DFT results

HSE06 hybrid DFT gives TiGeO<sub>4</sub> [Cmmm] (1 + 1 superlattice) an average distance d<sub>avg</sub> from Ti to the 6 nearest atoms of 1.944 Å.